Simulation summary

Calculations on the reaction Si-O + HF → Si-F + H-O of one molecule with one Si-O bond in p-OSG (SiCOH) with 2 CH3 per 3 Si (cell composition Si₂₇C₁₈O₄₅H₅₄) (at one 1.64 Å bond picked for a low transition state, with the attacked Si bonded to 3 O and 1 C, and the leaving O to 2 Si at an angle of 128° to the bond) with r²SCAN on r²SCAN+rVV10 geometries (remark: the same calculation in r2SCAN+rVV10 missed its lab check on reaction energies; the glass is a bond-switching model) yield a ΔrE relative to the infinitely separated molecule and glass, negative if exoergic of -0.65 eV.
Calculations on the reaction HI* → H* + I* on Sc/Si-terminated ScSi(010) (axes c < a < b) with harmonic transition-state theory on r²SCAN+rVV10//rev-vdW-DF2 (remark: the same calculation in rev-vdW-DF2 missed its lab check on barriers; the program warned about an electronic state; the saddle is mainly another motion than the bond's breaking) yield a common logarithm of the rate constant of the back reaction in s⁻¹ per site, at 300 °C and unit coverages of -10.8.
With PBEsol ΔSCF on r²SCAN geometries, we obtain for a substitutional Sc impurity at the Hf site in m-HfO₂ (charge -1, atom: O with 2 Hf at 2.02 to 2.10 Å and 1 Sc at 2.06 Å, 2.1 Å from the defect) (remark: such values missed their lab check) an O 1s core-level shift relative to the same site in the perfect crystal of -0.54 eV and a ΔEB(O 1s) relative to the perfect-crystal O site average of -0.77 eV.
Calculations on the gas-phase reaction Al(N(CH3)2)I2 → Al(N(CH3)2)I + I with a collision-limit estimate on ωB97M-V//PBE0-D3(BJ) with Lindemann falloff (remark: not checked against measurements) yield a log k upper limit (base 10, k in s⁻¹) at 300 °C and 100 Pa N₂ of -13.8.
Calculations on N on Se's site in free-standing monolayer 1T-PtSe2 with rev-vdW-DF2 (remark: such values missed their lab check) yield a charge-state transition level (1+/0) referenced to the VBM of -0.13 eV, a charge-state transition level (1+/0) under the CBM of 1.43 eV, a (+1/0) transition level referenced to vacuum of -5.99 eV, a charge-state transition level (0/1-) referenced to the VBM of 1.32 eV, a charge-state transition level (0/1-) under the CBM of -0.02 eV and a (0/-1) transition level referenced to vacuum of -4.54 eV.
With PBE0-D3(BJ), we obtain for gaseous Si(allyl)Cl3 a μ of 1.79 D, a HOMO level of -7.66 eV, a calculated HOMO-LUMO separation of 7.11 eV, a zero-point energy (ZPE) of 200.7 kJ mol⁻¹, a S°_298 of 408 J/(mol K) and a harmonic ν̃ of the most intense IR band of 595 1/cm.
Calculations on the gas-phase dissociative electron attachment e⁻ + PH2(OiPr) → PH(OiPr) + H⁻ with PBE0-D3(BJ)//ωB97X-D3(BJ) (remark: not checked against measurements) yield a thermochemical threshold Eth(0 K) of 2.54 eV.
Calculations on a free-standing ZrO₂ slab (parent phase: monoclinic P21/c, orientation: (100), cation layers: 6) (with 2 × (O replaced by NH) on each face per 28 Å² cell) with one-shot HSE06 on r²SCAN+rVV10 orbitals and geometries (remark: not checked against measurements; sensitive to the arrangement of H; the k-mesh can miss a band edge) yield a mean ionization potential (IP) of the top and bottom surfaces of 6.40 eV, an electron affinity referenced to the mean vacuum level of the two surfaces of 1.57 eV and a calculated bandgap energy (counting any surface states) of 4.8 eV.
With RPBE, we obtain for the Nb–vacancy pair in fcc Cu (in the lowest form on its migration path) (remark: a rival form or path lies close; the same calculation in PBEsol missed its lab check) a P_min, lowest principal value of the elastic dipole tensor Pij (P > 0 for expansion) of -0.4 eV, an intermediate eigenvalue of the elastic dipole tensor (positive for lattice expansion) of 2.4 eV and a largest principal value of the elastic dipole tensor (positive for lattice expansion) of 3.5 eV.
Calculations on the reaction OH* + CF3C2H4SH → C3H4F3S* + H2O on OH-terminated amorphous Al₂O₃ (7.2 OH nm⁻²) (1.11 nm² cell, gas at 10 Pa) with transition-state theory on HSE06-D3(BJ)//r²SCAN+rVV10 (remark: r2SCAN+rVV10 missed its lab check on sticking probabilities; a lower path may exist; one patch of a glass that a learned potential made; the slab has a lower form) yield an Arrhenius activation energy of the surface reaction starting from the adsorbed state at 250 °C of 0.91 eV, a base-10 logarithm of the unimolecular rate constant from the adsorbed state in s⁻¹ at 250 °C of 3.2, a log10 of the reverse rate constant in s⁻¹ at 250 °C of 3.4 and a lg of the reactive collision probability at the surface at 250 °C of -6.5.
With rev-vdW-DF2, we obtain for CH₃CH₂CH₂ adsorbed on the Al-terminated Al₃Ta(110) surface a net charge of the adsorbed species by Bader analysis of -0.74 e, an adsorbate-induced work function change, one adsorbate per 1.4 nm² of 0.14 eV and a highest harmonic vibrational frequency of the adsorbate of 2992 1/cm.
Calculations on the N interstitial in NiSi [Pnma] (most stable site, N next to 2 Si and 3 Ni) with DFT-r2SCAN yield a nearest N–Si separation of 1.71 Å, a nearest N–Ni separation of 1.94 Å and a d(N–nearest ideal Si site) of 1.48 Å.
Calculations on the etch step (*O)Si(OH)3 + HCOOH(g) → *OH + Si(OCHO)(OH)3(g) (HCOOH breaking the last Si-O back bond; once the site has reacted with 2 H2O) on amorphous SiO₂ surface with a coverage of 4.1 OH/nm² (at the Si that starts bonded to O at 1.61, O at 1.61, O at 1.63 and O at 1.65 Å, whose 1.63 Å bond breaks, 1.45 nm² cell) with r²SCAN+rVV10 (remark: one patch of a glass that a learned potential made; one site of one small amorphous model; the surface is metastable, as it has a lower form) yield a highest occupied orbital energy of the initial slab on the absolute vacuum scale of -8.03 eV, a lowest unoccupied level of the slab relative to the vacuum level before reaction of -1.81 eV and a change in outward dipole moment per cell from the initial surface to the transition state of 0.29 e Å.
With ωB97M-V//ωB97X-D3(BJ), we obtain for the gas-phase ion-pair formation e⁻ + GeCl2(OEt) → GeCl2⁻ + OEt⁺ (rearranged) + e⁻ (remark: not checked against measurements) a thermochemical threshold Eth(0 K) of 6.44 eV.
Calculations on La,Gd-codoped m-ZrO₂ (P21/c), 6.25% La and 6.25% Gd per cation site, compensating V_O on 3.12% of O sites (stress-free, one quasi-random Zr28La2Gd2O62 cell) with DFT-PBEsol (remark: not checked against measurements) yield a short lattice constant of the pseudocubic cell of 5.183 Å, an intermediate axis length of the pseudocubic unit cell of 5.245 Å and a long-axis lattice parameter of the pseudocubic cell of 5.321 Å.
With optB88-vdW//r²SCAN+rVV10, we obtain for the reaction Mo(cht)(CO)3 → Mo(cht)(CO)3* (between the inhibitors; Mo(cht)(CO)3 = tricarbonyl(cycloheptatriene)molybdenum) at a full inhibitor layer of 3-hexyne (bound by hexyne → C6H9* + ½ H2; 3.4 per nm²), less one molecule per cell, on clean (110) facet of W (1.48 nm² cell) (remark: not checked against measurements) a reaction energy to the adsorbed products, relative to the separated reactants of -2.86 eV.
Calculations on a Zn atom (with a share of the trapped electrons; neighbours O at 1.89, 1.94 and 2.07 Å; nearest metal In at 2.50 Å; 3.5 Å from the defect) at interstitial H (charge -1; as a hydroxyl; nearest metals Ga at 2.5 Å, Zn at 2.6 Å, Ga at 2.6 Å, In at 2.8 Å and Ga at 3.0 Å) in amorphous InGaZnO4 (cooled at 270 K/ps) with LAK on r²SCAN geometries (remark: such values missed their lab check; a learned potential made the glass; metals trap two of the electrons, and in HSE06 such forms are almost never as stable as charge +1; includes a lasting rearrangement of the glass) yield a zinc-67 quadrupolar coupling C_Q of 22.7 MHz and a quadrupolar asymmetry of 0.17.
With r²SCAN+rVV10, we obtain for wurtzite AlN with Mg on 25% of the cation sites and Ta on 12.5% of the cation sites ((0001) film at 0% biaxial strain, one quasi-random Al30Mg12Ta6N48 cell, uniform polarization reversal through the layered hexagonal structure) an anion switching displacement relative to the cations (mean) of 1.147 Å and a path-averaged effective charge of an anion of -3.01 e.
Calculations on the etch step (*Si)2(*SiH)SiH + Cl2(g) → (*Si)2SiHCl + *SiHCl (Cl2 breaking the Si-Si dimer bond) on Si(100)-(2×1), with one H on each dimer atom (1.18 nm² cell) with r²SCAN+rVV10 yield a Si-Cl distance at the transition state (a bond that the reaction forms, shorter of two) of 2.61 Å, a Si-Cl distance at the transition state (a bond that the reaction forms, longer of two) of 4.68 Å, a r‡(Cl-Cl), bond cleaved in the reaction of 2.25 Å, a r‡(Si-Si), bond cleaved in the reaction of 2.68 Å and a minimum possible magnitude of the TS imaginary frequency of 137 1/cm.
Calculations on an inhibitor layer of phenol (bound by phenol → C6H5O* + ½ H2) on clean (110) facet of Mo (1.54 nm² cell, 0.7 molecules per nm²) with r²SCAN+rVV10 yield a fractional surface coverage by the molecules' van der Waals spheres of 0.24, a largest gap diameter of 8.2 Å and a mean h_top of the molecules, measured from the surface of 2.9 Å.
Calculations on the gas-phase dissociative electron attachment e⁻ + SnMe3Et → SnMe2Et + CH3⁻ with ωB97M-V//ωB97X-D3(BJ) (remark: not checked against measurements) yield a thermochemical threshold Eth(0 K) of 2.93 eV.
Calculations on CH₃CHCH adsorbed on the Al-terminated RuAl(100) surface with rev-vdW-DF2 yield a shortest interfacial C–Al bond, adsorbate C to surface Al of 1.99 Å, a r_max(C–H), adsorbate-internal bonds of 1.11 Å and a length of the longest C-C bond within the adsorbed species of 1.50 Å.
With HSE06 on r²SCAN geometries, we obtain for a Zn atom (bonded to 4 O; 3.59 Å from the defect) at an O vacancy holding one H (charge -1; as H on metal; the missing O was bonded to 2 In and 2 Zn; nearest metals Zn at 1.8 Å, In at 2.0 Å, Zn at 2.3 Å, In at 2.7 Å and In at 3.7 Å) in a-InGaZnO (In:Ga:Zn = 5:1:6) (remark: such values missed their lab check; a learned potential made the glass; it may ionize in a larger cell; metals trap two of the electrons, and in HSE06 such forms are almost never as stable as charge +1) a zinc-67 quadrupolar coupling C_Q of -12.4 MHz.
With DFT-r2SCAN, we obtain for an O atom (bonded to 1 In and 3 Zn; 3.66 Å from the defect) at an O vacancy (charge +2; the missing O was bonded to 3 In and 2 Zn; nearest metals In at 2.5 Å, In at 2.5 Å, Zn at 2.5 Å, In at 2.6 Å and Zn at 2.7 Å) in amorphous In-Zn oxide (In:Zn = 1:5) (remark: such values missed their lab check; a learned potential made the glass) a ¹⁷O QCC (C_Q) of 2.36 MHz and a quadrupolar asymmetry of 0.75.